Calculated properties

Task: estimate the r²SCAN+rVV10 result for RbKH (R$\bar{3}$m, no. 166).
Answer: volume 40.2 Å³ per atom

Task: estimate the r2SCAN result for Li2Tm3Ge3 (Cmcm).
Answer: volume 20.0 Å³ per atom

Task: estimate the r2SCAN result for Sc$_3$RhZn (Cmcm, no. 63).
Answer: volume 19.0 Å³ per atom

Q: What does r²SCAN+rVV10 give for bismuth arsenide (Fm$\bar{3}$m, no. 225)?
A: The volume is 26.5 Å³ per atom.

Q: What does r2SCAN give for YZn2Al3 (C2/m)?
A: The volume is 17.8 Å³ per atom.

Q: What does r2SCAN give for CsRuIrAs2 (I-4m2)?
A: The volume is 24.4 Å³ per atom.

Task: estimate the r2SCAN result for Sc$_2$Rh$_3$Pd$_3$ (Pmmm, no. 47).
Answer: volume 15.2 Å³ per atom

Q: What does r2SCAN give for Sc$_5$ZrAl$_6$ (Immm, no. 71)?
A: The volume is 19.1 Å³ per atom.

Q: What does r2SCAN give for Y$_2$CoNiSi$_4$ (Amm2, no. 38)?
A: The volume is 16.1 Å³ per atom.

Q: What does r2SCAN give for SrYAgS$_3$ (Cmcm, no. 63)?
A: The volume is 23.1 Å³ per atom.

Task: estimate the r²SCAN+rVV10 result for C$_2$H$_6$GaI$_3$Se (P2$_1$/c, no. 14).
Answer: volume 20.3 Å³ per atom

Q: What does r2SCAN give for Na2Lu(CO3)(PO4) (P21/m)?
A: The volume is 13.5 Å³ per atom.